TiV2Ru in Immm
functional: GGA-PBEsol
remark: without LO-TO splitting
highest-frequency Γ mode without LO–TO splitting: 312 cm-1

Mg2ScAu in F-43m
functional: MACE-MPA-0 (machine-learned potential)
remark: without LO-TO splitting
highest-frequency Γ mode without LO–TO splitting: 255 cm-1

MgHg3S2Te2 in Amm2, on the lattice of CdHg3S2Te2
functional: r²SCAN
remark: without LO-TO splitting
highest-frequency Γ mode without LO–TO splitting: 294 cm-1

Si2S3O in C2, +3% biaxial strain in the (010) plane, other dimensions held
functional: HSE
remark: without LO-TO splitting
highest-frequency Γ mode without LO–TO splitting: 960 cm-1

TiIrRhIn in I-4m2, -0.5% biaxial strain in the (001) plane
functional: GGA-PBEsol
remark: without LO-TO splitting
highest-frequency Γ mode without LO–TO splitting: 246 cm-1

beta1-Cu3Al, +1% uniaxial strain along [001]
functional: HSE
remark: without LO-TO splitting
highest-frequency Γ mode without LO–TO splitting: 281 cm-1

Rb2NaInBr4 in P2/m
functional: HSE
remark: without LO-TO splitting
highest-frequency Γ mode without LO–TO splitting: 118 cm-1

ordered TaGe0.25Sn0.75 in P-43m
functional: r²SCAN
remark: without LO-TO splitting
highest-frequency Γ mode without LO–TO splitting: 242 cm-1

Ti2AgCuGa2 in P-6m2, at 12 GPa
functional: PET-OMAD-S (machine-learned potential)
remark: without LO-TO splitting
highest-frequency Γ mode without LO–TO splitting: 302 cm-1

BSi2As in I-42d, +1.5% biaxial strain in the (001) plane, other dimensions held
functional: GGA-PBEsol
remark: without LO-TO splitting
highest-frequency Γ mode without LO–TO splitting: 714 cm-1

MoC in Cmcm
functional: r²SCAN
remark: without LO-TO splitting
highest-frequency Γ mode without LO–TO splitting: 533 cm-1

ZnGePAs in R3m, at 2 GPa
functional: GGA-PBEsol
remark: without LO-TO splitting
highest-frequency Γ mode without LO–TO splitting: 378 cm-1